RPBE//r2SCAN+rVV10 run on bare amorphous Al₂O₃ surface, reaction Al* + ZrCl4(g) → [1 Zr in Al's place, with 1 Cl adsorbed]* + AlCl3(g) at a top Al atom (originally bonded to 3 O), 1.11 nm^2 surface supercell (remark: not checked against measurements; one patch of a glass that a learned potential made) finished: reaction energy for the conversion step = -0.10 eV